At the ωB97X-D3(BJ) level, gaseous Nb(O)Me3⁺ (doublet, cation of: trimethyloxoniobium) shows a θ_max(C–Nb–O) of 107 degrees.